{"formula": "ordered Y3Sc0.5Al0.5N4", "sg": "C2/m, #12", "xc": "mBJ", "remark": "doubtful", "average electron effective mass [m₀]": 0.32}